Calculated properties

With DFT (r2SCAN), we obtain for crystalline Pd3Ru on amorphous Al2O3 with 4.5 O/nm² between them (remark: a learned potential made the glass; this method failed its lab check) a gate electrode EWF of 6.255 eV.
Calculations on orthorhombic PbCl<sub>2</sub>(001) with a hexagonal BN(0001) overlayer with r2SCAN+rVV10 with HSE06 band edges yield a valence band lineup (BN measured from PbCl<sub>2</sub>) of 0.19 eV.